Q: What does transition-state theory on r2SCAN+rVV10 (no better than guessing on published processes) give for the initial uptake of tricarbonyl(cycloheptatriene)molybdenum after the inhibitor ethanol (100 Pa; a full layer wherever it stays) on pair of bare Mo(110) and, as its reference, amorphous SiO2 with 4.1 OH/nm² (precursor partial pressure 10 Pa) (remark: this method missed its lab check on sticking probabilities; first steps on ideal surfaces, not a film's selectivity; one patch of a glass that a learned potential made; the slab has a lower form; this approach missed its lab check on selectivity; uptake on Mo(110) is rough; uptake on SiO2 may be too low)?
A: The log10 of the Mo(110)/SiO2 uptake rate ratio at 150 °C is -13.8.